formula	system	functional	remark	result
reaction Cu(P(CH3)3)(acac)* → Cu(CH3C(O)CHC(CH2)O)(P(CH3)3)* + H* on Al-terminated θ-CuAl2(001) precovered with 5.5 CH3 per nm²	1.83 nm² cell, acac: acetylacetonate	r2SCAN+rVV10//rev-vdW-DF2	the same calculation in rev-vdW-DF2 missed its lab check on clean surfaces' barriers; the surface itself rearranges; the layer rearranges into a higher form than its reference, and a lower one may exist	transition-state energy referenced to the vapour-phase reactant -1.78 eV; E_TS(covered) − E_TS(clean), both relative to the gas phase 0.38 eV
reaction Ru(cymene)(chd)* → Ru(chd)* + cymene* on Ru(0001) precovered with 5.7 NH per nm²	1.59 nm² cell, chd: 1,3-cyclohexadiene, cymene: p-cymene	r2SCAN+rVV10//rev-vdW-DF2	the same calculation in rev-vdW-DF2 missed its lab check on clean surfaces' barriers; the path may rise further; any barrier to entering the layer is left out; only an estimate, as no saddle converged	transition-state energy referenced to the vapour-phase reactant -0.36 eV
splitting of N₂H₄* into 2 NH₂* on the iridium (111) facet bearing an acetylacetonate (acac) adlayer of 1.9 ligands per nm²	1.61 nm² cell, acac: acetylacetonate	optB88-vdW//rev-vdW-DF2	the same calculation in rev-vdW-DF2 missed its lab check on clean surfaces' barriers; any barrier to entering the layer is left out	transition-state energy referenced to the vapour-phase reactant -1.43 eV
reaction Rh(CH2CHCHCH2)(Cp)* → Rh(cyclo[CCHCHCHCH])(CH2CHCHCH2)* + H* on Rh(111) precovered with 1.9 (Cp) per nm²	surface cell area 1.57 nm²	rev-vdW-DF2	this method missed its lab check on clean surfaces' barriers	transition-state energy referenced to the vapour-phase reactant -1.14 eV; E_TS(covered) − E_TS(clean), both relative to the gas phase 1.16 eV
reaction SiHCl₃* → SiHCl₂* + Cl* on Ni-terminated δ-Ni₂Si(100) (axes b < a < c) precovered with 5.7 CO per nm²	surface cell area 1.05 nm²	rev-vdW-DF2	this method missed its lab check on clean surfaces' barriers; the saddle has no imaginary mode on a rigid slab; the layer rearranges into a higher form than its reference, and a lower one may exist; the barrier may be too low, as DFT didn't follow the whole path	transition-state energy referenced to the vapour-phase reactant -0.13 eV; E_TS(covered) − E_TS(clean), both relative to the gas phase 1.18 eV
reaction MoH2Cp2* → MoH2(cyclo[CCHCHCHCH])(Cp)* + H* on Mo(111)	-	optB88-vdW//rev-vdW-DF2	the same calculation in rev-vdW-DF2 missed its lab check; it probably has a faster way to split; only an estimate, as no saddle converged; further bonds break past the saddle	transition-state energy referenced to the vapour-phase reactant -3.78 eV
SiHCl₃(a) → SiCl₃(a) + H(a) on Si-terminated t-WSi₂(112) predosed to a coverage of 14.5 F atoms/nm²	surface cell area 1.24 nm²	RPBE//rev-vdW-DF2	the layer has a lower arrangement that the search missed; the surface itself rearranges; counts from the reactant's rearranged layer; may include a further rebuilding of the surface; the barrier may be too low, as DFT didn't follow the whole path	transition-state energy referenced to the vapour-phase reactant 2.33 eV
reaction Si3H8* → SiH3SiH2* + SiH3* on Si-terminated C54-TiSi2(111) precovered with 3.9 (Cp) per nm²	surface cell area 1.82 nm²	r2SCAN+rVV10//rev-vdW-DF2	the same calculation in rev-vdW-DF2 missed its lab check on clean surfaces' barriers; the layer has a lower arrangement that the search missed; the saddle has no imaginary mode on a rigid slab; the layer rearranges into a higher form than its reference, and a lower one may exist; DFT didn't follow the whole path	transition-state energy referenced to the vapour-phase reactant 2.06 eV